{"compound": "N_O near the a-Al₂O₃/a-InGaZnO₄ interface", "system": "2.7 Å into the amorphous InGaZnO4 from interface 2", "method": "TASK", "remark": "one site in one model; shallow levels aren't counted; includes a wider rearrangement of the stack", "stable charge with the Fermi level at the VBM of amorphous InGaZnO4 [e]": 3, "stable charge with the Fermi level at the CBM of amorphous InGaZnO4 [e]": -1}
{"compound": "V_O–H complex near the a-SiO₂/a-InGaZnO₄ interface, model 2", "system": "0.5 Å into the amorphous InGaZnO4 from interface 1", "method": "TASK", "remark": "one site in one model; shallow levels aren't counted; the passivant doesn't stay bonded at the defect; includes a wider rearrangement of the stack", "stable charge with the Fermi level at the VBM of amorphous InGaZnO4 [e]": 3, "stable charge with the Fermi level at the CBM of amorphous InGaZnO4 [e]": 1}
{"compound": "interstitial-type O defect near the boundary of non-crystalline HfO₂ on non-crystalline InGaZnO₄", "system": "0.5 Å into the amorphous HfO2 from interface 1, bonded to 1 O + 1 Zn at charge +2, bonded to 1 Hf + 1 In + 1 Zn at charge -2", "method": "HISS", "remark": "one site in one model; shallow levels aren't counted; includes a wider rearrangement of the stack; the defect moves or rebonds away from this site; a broken-symmetry spin state; its depth differs with its charge", "stable charge with the Fermi level at the VBM of amorphous InGaZnO4 [e]": 2, "stable charge with the Fermi level at the CBM of amorphous InGaZnO4 [e]": -2}